Simulation summary

* NiPt2Zr3 (space group P2_1/m, no. 11): SevenNet-l3i5 (machine-learned potential) modulus of rigidity (Hill average) 26.48 GPa, Hill Young's modulus EH 74.93 GPa, frequency of the highest optical mode at Γ in the computed cell 193.1 cm^-1, Hill-averaged Poisson ratio 0.415, vL (polycrystal) 4.112 km s⁻¹, vt (polycrystal) 1.570 km s⁻¹